Computed values

Si(100)-(2×1), with one OH and one H on each dimer, and every OH on the same side of the row, Al atom (bonded to H and 2 C, and to O of the surface) of intact adsorbed AlHMe2, coverage 0.85 per nm² | PBEsol ΔSCF on r2SCAN+rVV10 geometries (remark: its lab check passed, but had no case like this; its calibration, in a metal, may not carry over) | core-level Al 2p3/2 binding energy (from the vacuum level of the adsorbate-free surface, calibrated to one measured line): 77.04 eV
gas-phase reaction WHCl3 → WCl2 + HCl | ωB97M(2)//PBE0-D3(BJ) (remark: not checked against measurements; a ground state's spin is unsure) | reaction enthalpy at 298 K: 276.8 kJ/mol
BN [F-43m, #216], intrinsic stacking fault on (111), 2% in-plane biaxial compression | r²SCAN (remark: not checked against measurements) | fault energy: 152 mJ/m²
a shorted capacitor of monoclinic (P21/c) Hf0.5Zr0.5O2 (001) between Ru(0001) electrodes, 8 cation planes thick, ordered alloy, clamped to the polar phase's lattice, twofold axis a along the polar phase's long axis, hcp Ru strained to fit the film, abrupt single-domain model, at the wider of its two interfaces | r2SCAN+rVV10 (remark: not checked against measurements; the electrode is strained by up to 5.9%) | areal density of contacts from the film's O to the electrode's Ru: 11.4 per nm² | shortest length of contacts from the film's O to the electrode's Ru: 2.12 Å | mean length of contacts from the film's O to the electrode's Ru: 2.19 Å | areal density of contacts from the film's Hf to the electrode's Ru: 13.9 per nm² | shortest length of contacts from the film's Hf to the electrode's Ru: 2.89 Å | mean length of contacts from the film's Hf to the electrode's Ru: 3.20 Å
SiBr₃Cl/t-MoSi₂(112) (Si-terminated) | rev-vdW-DF2 | Cl-Si bond length within the adsorbate: 2.04 Å | longest Si-Br bond length within the adsorbate: 2.22 Å
Be/Ti co-substituted wurtzite GaN with cation-site fractions of 4.17% Be and 4.17% Ti, zero pressure, one Ga₄₄Be₂Ti₂N₄₈ SQS | HSE (remark: not checked against measurements) | longitudinal sound speed along c at open circuit: 8.14 km/s
InAs (F-43m) with 6.25% of the In atoms replaced by C (1.1×10²¹ cm⁻³), regular array of uncharged dopant atoms, r2SCAN+rVV10-optimized cell of the undoped host, spin-orbit effects omitted | r²SCAN (remark: not checked against measurements; its carriers are neither clearly free nor bound; the conduction band edge is ill-defined) | shift on doping of the lowest level into which the conduction band edge splits: -0.638 eV | spectral weight of the lowest level into which the conduction band edge splits: 71 % | shift on doping of the second-lowest level into which the conduction band edge splits: 1.461 eV | spectral weight of the second-lowest level into which the conduction band edge splits: 25 %
interstitial oxygen in amorphous gallium zinc oxide (Ga:Zn = 5:1), at a site where it rests at charge 0 as a peroxide ion, with O bonded to Ga at 1.89 Å, and O bonded to Ga at 1.93 Å, Ga at 1.96 Å | HSE (remark: a learned potential made the glass; not checked against measurements, and a related check on crystals missed; one site in one model) | transition level above valence band (0/-2): 2.01 eV
V_O filled by one H in amorphous Ga-Zn-O, Ga:Zn = 1:1, Fermi energy set to the CBM, with respect to ½O₂ and ½H₂ | HSE06 (relaxed in HSE06) (remark: a learned potential made the glass; not checked against measurements; some of its traps are shallow in r2SCAN, and may ionise in a larger cell) | standard deviation over sites of the formation energy (charge -1): 0.42 eV
polar orthorhombic (Pca21) Hf0.5Zr0.5O2 with Ti on 6.25% of the cation sites, (001) film at 0% biaxial strain, one quasi-random Hf15Zr15Ti2O64 cell, uniform polarization reversal with the polar and spacer layers swapping roles | LDA (remark: the same calculation in r2SCAN+rVV10 missed its lab check; real films switch at far lower fields) | intrinsic coercive field from the path's steepest slope (forward): 14.0 MV/cm | intrinsic coercive field from the path's steepest slope (backward): 13.8 MV/cm
the reaction cyclo[BBB]* → BBB* on Rh(111) | harmonic transition-state theory on RPBE//rev-vdW-DF2 (remark: the saddle has no imaginary mode on a rigid slab) | log10 of the forward rate constant in s⁻¹ (200 °C): 12.8 | log10 of the forward rate constant in s⁻¹ (300 °C): 12.8 | log10 of the forward rate constant in s⁻¹ (400 °C): 12.8 | log10 of the backward rate constant in s⁻¹ (300 °C): 5.3
amorphous indium zinc oxide with an atomic In:Zn ratio of 1:5, In atom (bonded to 5 O at 2.06 to 2.54 Å), quenched sample no. 2, free of defects | LAK on r2SCAN geometries (remark: such values missed their lab check, which had only other elements; a learned potential made the glass) | quadrupole coupling C_Q of ¹¹⁵In: 116 MHz
amorphous TiO2 with 4.1 OH per nm², bis(ethylcyclopentadienyl)ruthenium adsorbed, 1.46 nm² cell | transition-state theory on rev-vdW-DF2//r2SCAN+rVV10 (remark: not checked against measurements; one patch of a glass that a learned potential made) | Arrhenius activation energy of molecular desorption (250 °C): 0.98 eV | log10 of the rate constant of molecular desorption in s⁻¹ (150 °C): 5.8 | log10 of the rate constant of molecular desorption in s⁻¹ (250 °C): 8.1 | log10 of the rate constant of molecular desorption in s⁻¹ (350 °C): 9.6 | log10 of the rate constant of molecular desorption in s⁻¹ (450 °C): 10.7
monoclinic HfO₂, Si–H complex (Si_Hf–Hᵢ), charge 0, spin 1/2, about C1 symmetry, nucleus: O with 1 Si at 1.64 Å and 2 Hf at 2.11 to 2.21 Å, 1.64 Å from the atom with the most spin | r2SCAN on HSE06 geometries (remark: this charge is never the stable one; in a test radical the isotropic part was over 25% off the all-electron value) | isotropic ¹⁷O hyperfine coupling a: -45.6 MHz | axial ¹⁷O hyperfine coupling b (A∥ = a + 2b): -8.52 MHz
4H-SiC slab with SiO₂-covered polar surfaces, C atom (bonded to 1 C at 1.67 Å and 3 Si at 1.93 to 1.94 Å; bonded to the added C; 5.9 Å into the 4H-SiC from the interface at the C face (000-1) of 4H-SiC) at C on Si's site (charge 0; 6.4 Å into the 4H-SiC from the interface at the C face (000-1) of 4H-SiC) in a stack | r2SCAN ΔSCF on HSE06 geometries (remark: atoms' shifts narrowly missed their lab check; one small model of the interface) | core-level C 1s binding-energy shift (relative to the mean line inside the 4H-SiC without the defect): 0.66 eV
fluorine incorporated in place of oxygen in an amorphous oxide of In, Ga and Zn in the atomic ratio 1:3:2, site: O, original coordination: 2 Ga (1.82, 1.83 Å) + 1 Zn (1.99 Å), Fermi level: CBM, reference states: ½F₂ and ½O₂ | r²SCAN (remark: a learned potential made the glass; not checked against measurements; one site in one model; the ion has left its site, so it's more like an interstitial near a neutral vacancy) | formation energy (charge -1): 0.65 eV
La-doped polar orthorhombic HfO₂ (Pca2₁) with La on 6.25% of cation sites and charge-compensating vacancies on 1.56% of O sites, (001) film, +2% biaxial strain, Hf₃₀La₂O₆₃ SQS cell, single domain, axis 1 = long axis, axis 3 ∥ P (fluorite reference) | r2SCAN+rVV10 (remark: not checked against measurements) | piezoelectric constant e33: -2.12 C/m² | piezoelectric constant e31: -3.12 C/m² | piezoelectric constant e32: -1.95 C/m² | piezoelectric constant e15: -0.72 C/m² | piezoelectric constant e24: 0.33 C/m²
reaction Ru(PhEt)* → Ru* + PhEt* on Ru(10-11), PhEt: ethylbenzene | harmonic transition-state theory on r2SCAN+rVV10//rev-vdW-DF2 (remark: the same calculation in rev-vdW-DF2 missed its lab check on barriers; close to its periodic image, so may depend on the cell's size; DFT didn't follow the whole path) | log10 of the forward rate constant in s⁻¹ (200 °C): 2.1 | log10 of the forward rate constant in s⁻¹ (300 °C): 3.8 | log10 of the forward rate constant in s⁻¹ (400 °C): 5.0 | log10 of the backward rate constant in s⁻¹ (300 °C, per site at unit coverages): -0.7
β-Si3N4(0001) with 6.0 F and 6.0 NH per nm², ligand transfer F* + Si(CH3)4 → CH3* + SiF(CH3)3, which hands CH3 to a top Si atom (originally bonded to 3 N and 1 F), 1.50 nm² cell | r2SCAN+rVV10 | Bader charge of the reacting F atom at the transition state: -0.87 e | Bader charge of the reacting C atom at the transition state: -0.67 e
amorphous 3:1:2 indium-gallium-zinc oxide, Zn atom (neighbours O at 1.95, 1.97, 2.06 and 2.10 Å; nearest metal In at 2.94 Å; 4.24 Å from the defect) at interstitial H (charge 0; as H on metal; nearest metals Zn at 1.8 Å, In at 2.3 Å, In at 2.8 Å, Zn at 3.0 Å and Ga at 3.1 Å) | r²SCAN (remark: a learned potential made the glass; the structure isn't a minimum in HSE06; this form is never the stable one in HSE06) | net s spin on the atom (in its PAW sphere): 0.002 electrons | net p spin on the atom (in its PAW sphere): 0.002 electrons | net d spin on the atom (in its PAW sphere): 0.003 electrons
adsorbed molybdenum cluster of 3 atoms on the clean Ta-terminated θ-TaN(0001) surface, most stable cluster geometry obtained, surface reaction not included | r2SCAN+rVV10 (remark: this method missed its lab check; the program warned about an electronic state; the slab's magnetism may be an artefact) | binding energy per atom against isolated adatoms (positive if bound): 0.33 eV | energy to detach one atom as an isolated adatom: 0.30 eV | energy per atom relative to the bulk metal: 0.67 eV | binding energy per atom against free atoms (positive if bound): 5.31 eV
N vacancy near the interface of a Si₃N₄ layer on the polar faces of GaN, d = 6.0 Å from interface 2 into GaN, (000-1) N-face of GaN abutting Si₃N₄, NN: 4 Ga | r²SCAN (remark: one site in one model; shallow levels aren't counted) | stable charge across the gap of GaN: 1 e
amorphous indium zinc oxide with an atomic In:Zn ratio of 1:2, O atom (of a hydroxyl; neighbours Zn at 2.03 Å (which has 4 O), In at 2.20 Å (6 O); H at 0.985 Å; 0.99 Å from the defect) at interstitial H (charge -1; as a hydroxyl; nearest metals Zn at 2.4 Å, In at 2.4 Å, In at 2.8 Å, Zn at 3.0 Å and In at 3.0 Å) | r²SCAN (remark: not checked against measurements; a learned potential made the glass; it may ionize in a larger cell; metals trap two of the electrons, and in HSE06 such forms are almost never as stable as charge +1; without the cell's charged background, about 0.2 eV higher per unit of positive charge; with the core hole its sign may differ) | initial-state O 1s binding-energy shift (relative to its element's mean in the defect-free film): -0.14 eV | initial-state O 1s binding-energy shift (relative to the same atom without the defect): -0.03 eV
a-InGaZnO₄ (low density, 5.24 g/cc), O atom (bonded to 2 In, 1 Ga and 1 Zn at 1.89 to 2.21 Å), quenched sample no. 1, free of defects | r²SCAN (remark: such values missed their lab check; a learned potential made the glass) | quadrupole coupling C_Q of ¹⁷O: 2.17 MHz | field-gradient asymmetry η: 0.89
cerium-doped Pca2_1 ZrO₂ (12.5% of cation sites) with the dopants filling neighbouring cation planes perpendicular to the polar c axis successively, polar–spacer layer exchange pathway, uniform ferroelectric switching in a Zr₂₈Ce₄O₆₄ supercell at zero stress | r2SCAN+rVV10 (remark: this method missed its lab check; real films switch at far lower fields) | intrinsic coercive field from the path's steepest slope (forward): 5.2 MV/cm | intrinsic coercive field from the path's steepest slope (backward): 5.2 MV/cm
gaseous TeCl(NCO), name: chloro(isocyanato)tellurium | ωB97M-V//ωB97X-D3(BJ) | Te 5p share of the extra electron's orbital in the relaxed anion: 84 % | Cl 3p share of the extra electron's orbital in the relaxed anion: 9 % | root-mean-square radius of the extra electron's orbital in the relaxed anion: 1.9 Å
gaseous Ta(SH)2, name: bis(sulfanyl)tantalum | binary-encounter-Bethe (BEB) theory on Hartree-Fock orbitals with an ωB97M-V threshold (remark: not checked against measurements; Hartree-Fock's electronic state may differ from DFT's; a ground state's spin is unsure) | total electron-impact ionization cross section at 8 eV: 0.0622 Å² | total electron-impact ionization cross section at 10 eV: 0.539 Å² | total electron-impact ionization cross section at 12 eV: 1.57 Å² | total electron-impact ionization cross section at 15 eV: 3.71 Å² | total electron-impact ionization cross section at 20 eV: 7.07 Å² | total electron-impact ionization cross section at 30 eV: 10.8 Å²
H-covered GaP(001), 2×2 reconstructed, reaction In(CH3)3(g) + H* → In(CH3)2* + CH4(g) (exchange with a surface group; the molecule's C atom bonds to the surface group's H atom, and the rest of the molecule stays on the surface) at a surface P atom, one hydrogen bonded to each dimer, in-plane cell area 1.18 nm² | RPBE//r2SCAN+rVV10 (remark: not checked against measurements) | adsorption energy before reaction (negative if bound): 0.11 eV | reaction energy (from the separated reactants to the separated products): -1.11 eV | reaction energy (from the separated reactants to the adsorbed products, before desorption): -0.94 eV | desorption energy of the gaseous product: -0.18 eV
amorphous Al2O3, one Ne atom, at one cell's lowest site, centred 2.51 Å from the nearest atom of the undisturbed glass, closest contact Ne to O 2.60 Å | PBE0-D3(BJ) on r2SCAN+rVV10 geometries (remark: not checked against measurements; a learned potential made the glass) | solution energy (from the free gas, negative if bound): 0.31 eV
Pd₅ZnSe [P4/mmm, #123], r²SCAN geometry | HSE06 + Boltzmann transport with a constant mean free path (remark: not checked against measurements) | transverse orbital magnetoresistance Δρ/ρ (averaged over three axes, with field times mean free path at 100 T nm): 2.3 % | transverse orbital magnetoresistance Δρ/ρ (averaged over three axes, with field times mean free path at 1000 T nm): 59 % | longitudinal orbital magnetoresistance Δρ/ρ (averaged over three axes, with field times mean free path at 100 T nm): 0.86 % | longitudinal orbital magnetoresistance Δρ/ρ (averaged over three axes, with field times mean free path at 1000 T nm): 15 %
α-quartz SiO₂ [P3₂21, #154], As–As complex (As_Si–As_Si), charge +1, spin 1/2, about C1 symmetry, nucleus: As with 4 O at 1.71 to 2.00 Å, part of the defect and with the most spin | PBEsol on HSE06 geometries (remark: this charge is never the stable one) | quadrupole coupling eQVzz/h of ⁷⁵As: -83.2 MHz | net spin on the atom (in its Voronoi cell): 0.350 electrons
amorphous 1:2:1 indium-gallium-zinc oxide, O atom (bonded to 1 In and 3 Zn; 2.48 Å from the defect) at an O vacancy holding one H (charge -1; as H on metal; the missing O was bonded to 1 In, 1 Ga and 1 Zn; nearest metals Ga at 1.7 Å, In at 2.1 Å, Zn at 2.5 Å, Ga at 2.9 Å and Ga at 3.1 Å) | LAK on r2SCAN geometries (remark: such values missed their lab check; a learned potential made the glass; it may ionize in a larger cell; metals trap two of the electrons, and in HSE06 such forms are almost never as stable as charge +1) | quadrupole coupling C_Q of ¹⁷O: 2.03 MHz